## TiScN (100) (space group Pnma), film 10.6 angstroms in thickness
PBEsol results
remark: doubtful: the cells may differ in a second way, such as a distortion that only some of them made, so their differences needn't come from the stated change
density of states within about 0.2 eV of the Fermi level: 0.861 states/eV per atom

## TaIr3 (space group R-3m), (0001) surface, 11.1 Å film
HSE06 results
density of states within about 0.2 eV of the Fermi level: 0.481 states/eV per atom

## BiLa3Se2 (10-10) (space group P-3m1), film 11.4 angstroms in thickness
r2SCAN+D3(BJ)-ATM results
density of states within about 0.2 eV of the Fermi level: 0.581 states/eV per atom

## Cu4Ag (110) (space group I4/mmm), film 3.8 angstroms in thickness
r2SCAN results
remark: doubtful
density of states within about 0.2 eV of the Fermi level: 0.399 states/eV per atom

## Ir5WTi6 (010) (space group Cmmm), film 12.9 angstroms in thickness
SOGGA results
density of states within about 0.2 eV of the Fermi level: 0.652 states/eV per atom

## Co2NiGe2 (11-20) (space group P-6m2), film 7.7 angstroms in thickness
r2SCAN results
remark: not the ground state
density of states within about 0.2 eV of the Fermi level: 0.593 states/eV per atom
spin polarisation near the Fermi level: -20.41 %
largest spin moment on one atom: 1.644 μB

## Sc6SeS5 (010) (space group C2/m), film 16.5 angstroms in thickness
PBEsol results
density of states within about 0.2 eV of the Fermi level: 0.455 states/eV per atom

## PdCa3Ba, (10-10) slab, with a thickness of about 14 Å, orientation given in the ordered crystal's own axes
PBEsol results
density of states within about 0.2 eV of the Fermi level: 0.975 states/eV per atom

## ZnCo2Si (110) (space group P4/mmm), film 11.4 angstroms in thickness
HSE06 results
density of states within about 0.2 eV of the Fermi level: 0.306 states/eV per atom

## Zr3RuRh2 (space group P-3m1), (10-10) surface, 11.9 Å film
HSE06 results
density of states within about 0.2 eV of the Fermi level: 0.609 states/eV per atom

## Al6Zn2Rh (space group P-62m)
r2SCAN+D3(BJ)-ATM results
density of states within about 0.2 eV of the Fermi level: 0.293 states/eV per atom

## Al2Ag2Co (11-20) (space group R3m), film 4.2 angstroms in thickness
r2SCAN results
density of states within about 0.2 eV of the Fermi level: 0.474 states/eV per atom
spin polarisation near the Fermi level: 7.80 %
largest spin moment on one atom: 2.023 μB

## MoNb2Ti4, (001) slab, approximately 12 Å in thickness, {11-20}-oriented with respect to the parent hexagonal axes
v2-sregTM results
density of states within about 0.2 eV of the Fermi level: 1.418 states/eV per atom

## TlHf2C MAX phase (10-10), film 8.6 angstroms in thickness
r2SCAN results
density of states within about 0.2 eV of the Fermi level: 0.488 states/eV per atom

## ZnBa2 (space group I4/mcm)
PBEsol results
density of states within about 0.2 eV of the Fermi level: 1.125 states/eV per atom

## Zr2PtGe2 (space group P4/mbm), (100) surface, 13.1 Å film
PBEsol results
density of states within about 0.2 eV of the Fermi level: 0.573 states/eV per atom

## SrSc4Zn5 (space group P4/mmm), (110) surface, 4.8 Å film
r2SCAN results
density of states within about 0.2 eV of the Fermi level: 1.113 states/eV per atom

## Pd5Zr3 (110) (space group P4/mmm), film 4.9 angstroms in thickness
PBEsol results
density of states within about 0.2 eV of the Fermi level: 0.832 states/eV per atom

## InAuCo (11-20) (space group P3m1), film 8.9 angstroms in thickness
v2-sregTM results
density of states within about 0.2 eV of the Fermi level: 0.566 states/eV per atom
spin polarisation near the Fermi level: -32.06 %
largest spin moment on one atom: 1.702 μB

## Nb3Ti4 (001) (space group I4/mmm), film 11.1 angstroms in thickness
PBEsol results
density of states within about 0.2 eV of the Fermi level: 1.600 states/eV per atom

## Al5Ni2Pt2Rh (110) (space group P4/mmm), film 8.3 angstroms in thickness
SOGGA results
density of states within about 0.2 eV of the Fermi level: 0.422 states/eV per atom

## Ni2CoRu (11-20) (space group R-3m), film 5.1 angstroms in thickness
r2SCAN results
density of states within about 0.2 eV of the Fermi level: 1.287 states/eV per atom
spin polarisation near the Fermi level: -27.80 %
largest spin moment on one atom: 2.085 μB

## ZnTi (101) (space group P4/mmm), film 4.5 angstroms in thickness
LDA results
density of states within about 0.2 eV of the Fermi level: 1.613 states/eV per atom

## AlAu2La2 (space group P4/mbm)
PBEsol results
density of states within about 0.2 eV of the Fermi level: 0.706 states/eV per atom
shear modulus (Hill average): 21.96 GPa
Young's modulus (Hill average): 60.17 GPa
elastic constant C11: 85.13 GPa
elastic constant C12: 66.85 GPa
elastic constant C13: 73.13 GPa